{"compound": "K2AgSb3O9", "space_group": "Pn-3, cubic", "method": "DFT (r2SCAN)", "volume per atom [A^3/atom]": 14.4}
{"compound": "InAlP2", "space_group": "P-4m2, tetragonal", "system": "vacancy on the indium sublattice (V(In))", "method": "hybrid DFT (HSE06)", "(3+/+) thermodynamic transition level above the valence band edge [eV]": 0.64, "(3+/+) thermodynamic transition level below the conduction band edge [eV]": 1.63, "(+/2−) thermodynamic transition level above the valence band edge [eV]": 1.08, "(+/2−) thermodynamic transition level below the conduction band edge [eV]": 1.19, "(2−/3−) thermodynamic transition level above the valence band edge [eV]": 1.41, "(2−/3−) thermodynamic transition level below the conduction band edge [eV]": 0.86}
{"compound": "MnInSn2Se5", "space_group": "Cmc2_1, orthorhombic", "method": "hybrid DFT (HSE06)", "calculated bandgap in the monolayer limit [eV]": 0.26}
{"compound": "ordered zinc-blende SiGe", "system": "chromium hopping between interstitial positions, 1+ charge state, unpaired electrons: 5", "method": "DFT (r2SCAN)", "3D migration barrier [eV]": 0.62}
{"compound": "Zr0.875Mn0.125O2", "space_group": "P21/c", "system": "random alloy", "method": "DFT (r2SCAN)", "formation enthalpy [eV per atom]": -3.48}
{"compound": "ScCrS3", "space_group": "R-3, rhombohedral", "system": "(0001) slab, Cr termination above 3 S", "method": "DFT (r2SCAN)", "change in distance of the outermost Cr atoms from the slab midplane on relaxation [Å]": -2.46}
{"compound": "Ag3PO4", "space_group": "C2/c, monoclinic", "system": "(10-1) slab, half a layer of Ag termination above O, from the bulk band edges", "method": "hybrid DFT (HSE06)", "IP [eV]": 5.79}
{"compound": "Zn3Sn2O7", "space_group": "Cmc2_1, orthorhombic", "system": "(100) slab, ZnO termination above O", "method": "DFT (r2SCAN)", "change in distance of the outermost Zn atoms from the slab midplane on relaxation [Å]": -0.21, "change in distance of the outermost O atoms from the slab midplane on relaxation [Å]": -0.03}
{"compound": "α-GeSe", "space_group": "Pnma, orthorhombic", "system": "germanium diffusion via vacancies, ion charge: 2, path: the easiest", "method": "r2SCAN+rVV10 on a learned potential's paths", "migration barrier [eV]": 0.93}
{"compound": "Cs2LiScCl6", "space_group": "R-3m, rhombohedral", "system": "chlorine interstitial (Cl(i))", "method": "r2SCAN+rVV10 with HSE06 band edges", "(+/−) thermodynamic transition level above the valence band edge [eV]": 2.04, "(+/−) thermodynamic transition level below the conduction band edge [eV]": 3.37}
{"compound": "Zn2VN3", "space_group": "Cmc2_1, orthorhombic", "system": "interstitial hydrogen (H(i))", "method": "hybrid DFT (HSE06)", "(+/0) thermodynamic transition level above the valence band edge [eV]": 2.18, "(+/0) thermodynamic transition level below the conduction band edge [eV]": 0.17}
{"compound": "BaBiO(BO3)", "space_group": "Pnma, orthorhombic", "system": "(101) slab, 2 O termination above O", "method": "DFT (r2SCAN)", "surface energy [J m-2]": 0.31}
{"compound": "ScTaO4", "space_group": "Pnc2, orthorhombic", "system": "tantalum interstitial (Ta(i)), in the growth limit that most favours this defect", "method": "r2SCAN with HSE06 band edges", "formation energy at the VBM for charge state -1 [eV]": 8.95}
{"compound": "C15H15NO8", "space_group": "P-1", "system": "self-trapped hole", "method": "r2SCAN+rVV10", "self-trapping energy [eV]": 0.49, "level energy relative to the VBM (E − E_VBM) [eV]": 1.07, "distortion energy E_dist [eV]": 0.58}
{"compound": "scheelite-type LaAsO4", "system": "neutral vacancy on the lanthanum sublattice (V(La)), La-rich chemical potentials", "method": "DFT (r2SCAN)", "energy of formation with atoms fixed at their unrelaxed positions [eV]": 16.86, "change in net magnetisation [Bohr magnetons]": 1}
{"compound": "La2AgSn2", "space_group": "C2/m, monoclinic", "system": "(001) slab, Sn termination above Ag", "method": "DFT (r2SCAN)", "tensile surface stress τ averaged over in-plane directions [N/m]": 1.4}
{"compound": "Sr(NO3)2", "space_group": "Pa-3, cubic", "system": "neutral vacancy on the oxygen sublattice (V(O)), O-rich chemical potentials", "method": "DFT (r2SCAN)", "ΔEf [eV]": 1.40}
{"compound": "BaNi2Ge", "space_group": "Pmmn, orthorhombic", "system": "(001) slab, Ba termination above Ni2Ge", "method": "DFT (r2SCAN)", "change in distance of the outermost Ba atoms from the slab midplane on relaxation [Å]": -0.13}
{"compound": "Sc6InS3", "space_group": "P2_1/m, monoclinic", "system": "(10-2) slab, ScIn termination above Sc4S", "method": "DFT (r2SCAN)", "vacuum work function [eV]": 3.61}
{"compound": "MgHgS2", "space_group": "P3m1", "system": "neutral S vacancy, site 1a at 0 0 0.63, S-rich", "method": "DFT (r2SCAN)", "ΔEf [eV]": 1.54}
{"compound": "Be5Te3Se2", "space_group": "I-4m2, tetragonal", "system": "selenium interstitial (Se(i))", "method": "r2SCAN with HSE06 band edges", "ZPL position for hole capture by a center of charge -2 [eV]": 2.38, "lattice relaxation energy for hole capture by the -2 charge state [eV]": 0.97, "emission peak energy for radiative hole capture in charge state -2 [eV]": 1.40, "luminescence band width at room temperature for capture of a hole by the defect with charge -2 [eV]": 0.55}
{"compound": "MnP-type NiSi", "space_group": "Pnma", "system": "dilute Ga solute", "method": "DFT (r2SCAN)", "remark": "it replaces Si; with a chemical potential of -0.31 eV for the replaced atom", "enthalpy of dissolution of the solute from its elemental form [eV]": -0.15}
{"compound": "MgTi3N4", "space_group": "Cmmm", "system": "(010) surface, ending in MgTiN2 over Ti2N2 and, on the other side, ending in Ti2N2 over MgTiN2", "method": "DFT (r2SCAN)", "averaged surface energy E_surf [J m-2]": 1.37, "isotropic part of the mean tensile surface stress [N/m]": 3.6}
{"compound": "TiO2", "system": "N migration by the vacancy mechanism, anatase, on O's site, paired with a vacancy of O, charge +1", "method": "RPA+ on r2SCAN's orbitals", "remark": "The lowest form's or the saddle's largest moves, in the smaller cell and then in HSE06, add up to over 0.8 Å, so HSE06's value is less sure; this method missed its lab check", "migration energy along the [0 1 0] direction [eV]": 1.62}
{"compound": "La3CuSiSe7", "space_group": "P6_3, hexagonal", "system": "chromium dopant on a copper site (Cr(Cu))", "method": "r2SCAN+rVV10 with HSE06 band edges", "0–0 transition energy for electron capture starting from charge state +2 [eV]": 1.31, "relaxation energy E_rel (electron capture, initial charge +2) [eV]": 0.48, "⟨ħω⟩ (e⁻ capture, initial q = +2) [meV]": 16, "Huang–Rhys factor (lower bound) for electron capture in the +2 charge state": 30.4, "configuration-coordinate crossing-point barrier for electron capture by the +2 charge state [eV]": 0.35, "PL peak position for radiative electron capture by the +2 charge state [eV]": 0.83}
{"compound": "BaMnB2O5", "space_group": "P2_1/c, monoclinic", "method": "r2SCAN+U", "net magnetic moment μ [μB per atom]": 0.00}
{"compound": "Heusler Cu2TiAl", "system": "(111) slab, Ti termination above Cu and, on the other side, Cu termination above Al", "method": "DFT (r2SCAN)", "averaged surface energy E_surf [J m-2]": 2.08, "isotropic part of the mean tensile surface stress [N/m]": 1.7}
{"compound": "C16H12NiO12", "space_group": "P-1, triclinic", "system": "(1-11) slab, H2O (out of H2O2) termination above half a layer of H, O (out of H2O2) and H2O, from the bulk band edges", "method": "r2SCAN+rVV10", "electron affinity [eV]": 3.90}
{"compound": "InGaZnO4", "space_group": "P2/m, monoclinic", "system": "vacancy–tungsten defect pair (V(Ga)–W(In)), ordered alloy phase", "method": "DFT (r2SCAN)", "remark": "W_In–v_Ga(0) can rearrange into a lower defect; W_In–v_Ga can rearrange into a lower defect", "(+/0) thermodynamic transition level above the valence band edge [eV]": 0.28, "(0/−) thermodynamic transition level above the valence band edge [eV]": 2.14}
{"compound": "pseudowollastonite-type YSiO2N", "space_group": "C2/c, monoclinic", "system": "zirconium dopant on an yttrium site (Zr(Y)), site 4e, (x, y, z) = (0, 0.01, 0.25), μ limit with the lowest defect E_form", "method": "r2SCAN with HSE06 band edges", "remark": "By its imaginary polar vibration the perfect crystal would distort at 0 K, and these numbers are for the undistorted form", "midgap formation energy [eV]": 0.35}
{"compound": "MgHfN2", "space_group": "I4_1/amd, tetragonal", "system": "(001) slab, N termination above MgHf", "method": "DFT (r2SCAN)", "surface energy [J m-2]": 1.40}
{"compound": "Cr2ZrTaO8", "space_group": "Cmmm, orthorhombic", "method": "DFT (r2SCAN)", "size of the spin moment per chromium atom with spin-orbit interaction included [Bohr magnetons]": 2.15, "net spin magnetisation including spin-orbit coupling [μB per formula unit]": 5.00}